{"compound": "adsorbate-free buckled-dimer Si(100)-p(2×2) surface", "system": "one impact of a neutral 25 eV Ar atom, incident at 75° from the normal, on a line that passes 0.90 Å from Si at the top and 1.96 Å from Si 0.7 Å below the top, slab at 0 K", "method": "r2SCAN+rVV10 on r2SCAN geometries", "remark": "not checked against measurements; one trajectory, not a mean; too near zero to tell its sign", "ΔE from the pre-impact slab and free projectile to the relaxed slab and everything that left it, at rest [eV]": 0.24}
{"compound": "fluorinated monoclinic HfO2(-111) surface with 18.3 F atoms per nm²", "system": "one impact of a neutral 5 eV F atom, 0° incidence (along the normal), aimed 0.1 Å from the top Hf atom, passing an F 1.8 Å above the top at 0.54 Å and an Hf at the top at 0.10 Å, slab temperature 0 K", "method": "r2SCAN", "remark": "not checked against measurements; one trajectory, not a mean", "ΔE_final of the relaxed F-holding slab and everything that left it, at rest, relative to the untouched slab plus free F [eV]": -0.92}